Computed values

We ran HISS+SOC on cubic Laves phase NbCr2 (+0.8% [001] uniaxial strain) and found that its D(E) averaged from about 0.2 eV below to about 0.2 eV above EF is 0.558 states/eV per atom, its energy relative to the unstrained structure is -0.081 meV per atom and its σ (uniaxial, tension positive) is -0.170 GPa.
We ran PBEsol on trigonal TiNb2CN2 (P3m1, No. 156) and found that its D(E) averaged from about 0.2 eV below to about 0.2 eV above EF is 0.557 states/eV per atom, its spin polarization ratio near the Fermi energy is 5.37 %, its Voigt–Reuss–Hill shear modulus is 154.7 GPa, its VRH Young's modulus is 394.5 GPa, its elastic stiffness c11 is 533.3 GPa and its elastic stiffness c12 is 185.0 GPa.